First-principles data

Task: estimate the r²SCAN result for monoclinic Li2LuScO4 [P2/c, No. 13] (species: Li).
Answer: energy to give off solid Li 3.08 eV per Li atom and mass that the first step gives off as Li 2.3 %